{"formula": "interstitial C near the interface of nitrided SiO2 on the polar faces of 4H-SiC", "case": "0.6 Å into the amorphous SiO2 from interface 2, the C face, (000-1), of 4H-SiC against nitrided SiO2, bonded to 1 N + 1 O + 1 Si at charge +2, bonded to 1 N + 1 O + 2 Si at charge -2", "xc": "HSE06", "remark": "one site in one model; this method missed its lab check", "C-13 isotropic hyperfine constant (A_iso) on the maximum-spin atom, charge state -1 [MHz]": 76.5}